[r2SCAN+rVV10 shifted to the HSE06 gap] rhombohedral Tl2MgGeCl6 (space group R-3, No. 148): E_onset (direct absorption, α = 1/μm) = 4.37 eV, calculated optical absorption onset relative to E_g = 0.19 eV, E_onset (direct absorption, α = 10/μm) = 4.49 eV, direct absorption coefficient at 589 nm = 0.00 per μm, ideal solar cell efficiency for a 0.5 μm thick absorber with direct absorption only = 0.0 %
[r2SCAN+rVV10 shifted to the HSE06 gap] triclinic C7H10ClN3O3S (space group P-1, No. 2): E_onset (direct absorption, α = 1/μm) = 4.89 eV, calculated optical absorption onset relative to E_g = 0.14 eV, E_onset (direct absorption, α = 10/μm) = 5.06 eV, direct absorption coefficient at 589 nm = 0.00 per μm, ideal solar cell efficiency for a 0.5 μm thick absorber with direct absorption only = 0.0 %
[r2SCAN shifted to the HSE06 gap] monoclinic LiAlF4 (space group C2/c, No. 15): E_onset (direct absorption, α = 1/μm) = 10.46 eV, calculated optical absorption onset relative to E_g = 0.51 eV, E_onset (direct absorption, α = 10/μm) = 10.82 eV, direct absorption coefficient at 589 nm = 0.00 per μm, ideal solar cell efficiency for a 0.5 μm thick absorber with direct absorption only = 0.0 %
[r2SCAN shifted to the HSE06 gap] schafarzikite-type ZnSb2O4: E_onset (direct absorption, α = 1/μm) = 3.75 eV, calculated optical absorption onset relative to E_g = 0.13 eV, E_onset (direct absorption, α = 10/μm) = 4.39 eV, direct absorption coefficient at 589 nm = 0.00 per μm, ideal solar cell efficiency for a 0.5 μm thick absorber with direct absorption only = 0.4 %
[r2SCAN shifted to the HSE06 gap] trigonal Rb2Ga2As2O7 (space group P-3m1, No. 164): E_onset (direct absorption, α = 1/μm) = 5.59 eV, calculated optical absorption onset relative to E_g = 0.05 eV, E_onset (direct absorption, α = 10/μm) = 5.64 eV, direct absorption coefficient at 589 nm = 0.00 per μm, ideal solar cell efficiency for a 0.5 μm thick absorber with direct absorption only = 0.0 %
[r2SCAN shifted to the HSE06 gap] monoclinic CaB2O2(OH)4 (space group C2/c, No. 15): E_onset (direct absorption, α = 1/μm) = 8.03 eV, calculated optical absorption onset relative to E_g = 0.43 eV, E_onset (direct absorption, α = 10/μm) = 8.66 eV, direct absorption coefficient at 589 nm = 0.00 per μm, ideal solar cell efficiency for a 0.5 μm thick absorber with direct absorption only = 0.0 %
[r2SCAN shifted to the HSE06 gap] monoclinic Rb2ScF5 (space group C2/m, No. 12): E_onset (direct absorption, α = 1/μm) = 9.25 eV, calculated optical absorption onset relative to E_g = 0.04 eV, E_onset (direct absorption, α = 10/μm) = 9.65 eV, direct absorption coefficient at 589 nm = 0.00 per μm, ideal solar cell efficiency for a 0.5 μm thick absorber with direct absorption only = 0.0 %
[r2SCAN+rVV10 shifted to the HSE06 gap] monoclinic C10H14Cl4N4Zn (space group C2/c, No. 15): E_onset (direct absorption, α = 1/μm) = 4.13 eV, calculated optical absorption onset relative to E_g = 0.13 eV, E_onset (direct absorption, α = 10/μm) = 4.21 eV, direct absorption coefficient at 589 nm = 0.00 per μm, ideal solar cell efficiency for a 0.5 μm thick absorber with direct absorption only = 0.0 %